Calculated properties

GFN1-xTB (tight binding) predicts that Ga2Al2BP5 (space group R3m) has an incompressibility of 81 GPa.

HSE predicts that ordered V2CS0.5Se0.5 (space group P-6m2) has an incompressibility of 206 GPa.

DFT-LDA predicts that ordered Cd0.6Hg0.4S0.8Te0.2 (space group Imm2) has an incompressibility of 60 GPa.

GGA-PBEsol gives BaCdO2 (space group P3_121) an incompressibility of 76 GPa.

GGA-PBEsol gives ordered Ba1.5Sr0.5ZnAsSb (space group Pm) an incompressibility of 28 GPa.

rVV10 gives Ge6SeS5 (space group Cm) (remark: doubtful: it relaxed to a cell whose proportions differ from the given one's by over 8%) an incompressibility of 32 GPa.

GGA-PBEsol predicts that Sc6In2GaS3 (space group C2/m) has an incompressibility of 84 GPa.

GGA-PBEsol gives CrGeN2 (space group P6_3/mmc) an incompressibility of 209 GPa.

GGA-PBEsol gives Al2InSe2S2 (space group Cm) an incompressibility of 59 GPa.

MACE-MPA-0 (machine-learned potential) gives B3AlP2Sb2 (space group P3m1) an incompressibility of 96 GPa.

PET-OMat-S (machine-learned potential) predicts that HfTi2GaB (space group P4/mmm) has an incompressibility of 129 GPa.

GGA-PBEsol predicts that Mo3CuAl2 (space group Amm2) has an incompressibility of 190 GPa.